Calculated properties

When LaY2LuO6 [P3m1] is calculated with MACE-MPA-0 (machine-learned potential), the C11 is 208.6 GPa, the C12 is 142.0 GPa, the C13 is 94.78 GPa, the C33 is 161.0 GPa and the C44 is 73.16 GPa.